Calculated properties

MnLiPO$_{4}$ (Pnma, orthorhombic); derived from displacements and Berry phases for the dielectric response (r2SCAN+U); lowest IR-active phonon frequency: 127 cm-1
HoS$_{2}$H(001) surface (P2$_{1}$/m, monoclinic); r2SCAN (remark: 4f levels left out); ionization potential: 6.52 eV